DFT results

crystal	system	functional	remark	result
α-cristobalite SiO2(101) with a single-silanol surface concentration of 4.9 × 10¹⁴ cm⁻²	reaction O-Ti(C5H5)(NMe2)2* + H2O → O-Ti(C5H5)(NMe2)(OH)* + HNMe2 (co-reactant's ligand exchange; following O-H* + TiCp(NMe2)3 → O-Ti(C5H5)(NMe2)2* + HNMe2; the grafted Ti is bonded to one O of the surface), simulation cell of area 1.63 nm²	transition-state theory on rev-vdW-DF2//r2SCAN+rVV10	r2SCAN+rVV10 missed its lab check on barriers; a higher saddle may lie on the way; a lower path may exist	log10 of the rate constant of crossing the barrier in s⁻¹ (from the adsorbed state, 300 °C) 5.6; log10 of the rate constant of crossing the barrier in s⁻¹ (from the adsorbed state, 400 °C) 6.7
baddeleyite-type hafnium dioxide	vacancy–Si complex (Va_{O}–Si_{Hf}), O site type: 3 × Hf at mean 2.08 Å, spin polarization 0 μB at q = -2 and 1 μB at q = -3, metastable minimum used for q = -3	HISS	a lower electronic state was found; it has rearranged away from the named sites; one charge is never the lowest (negative U); such values missed their lab check	vertical photoionization energy (electron release from charge -3) 1.57 eV
Ru(hfac)2(CO)2 adsorbed on Ru(0001) precovered with 23.9 B per nm²	1.59 nm² cell, hfac: hexafluoroacetylacetonate	optB88-vdW//rev-vdW-DF2	the same calculation in rev-vdW-DF2 missed its lab check on clean surfaces; the search may have missed a lower arrangement of the layer	adsorption energy (negative if bound) -1.37 eV